Computed values

Formula, System, Method, Remark, Hf 4f7/2 XPS peak position on a binding-energy scale zeroed at the adsorbate-free surface's vacuum level and calibrated with one measured line [eV]
"hydroxylated monoclinic HfO2(-111) surface (2.3 terminal OH/nm², 2.3 bridging OH/nm²)", "surface Hf atom (bonded to 6 O, and to N of the adsorbate; 1.8 Å below the adsorbate-free surface's top heavy atom; one of 2 alike) beside the adsorbed product of the step O-Hf(C5H5)(NMe2)2* + O3 → O-Hf(NMe2)2(C5H5O3)* (earlier: HfCp(NMe2)3 binds at O-H and loses NMe2 as HNMe2), 0.76 nm⁻² coverage", HSE06 ΔSCF on r²SCAN+rVV10 geometries, "its lab check passed, but had no case like this; its calibration, in a metal, may not carry over; the product may have lower forms; less sure for a transition metal in a compound", 21.31
OH-terminated α-cristobalite SiO2(101) bearing 4.9 single Si–OH groups per square nanometer, "Hf atom (bonded to 4 Br, and to 2 O of the surface) of intact adsorbed HfBr4, 0.61 nm⁻² coverage", PBEsol ΔSCF on r²SCAN+rVV10 geometries, "its lab check passed, but had no case like this; its calibration, in a metal, may not carry over; less sure for a transition metal in a compound", 22.68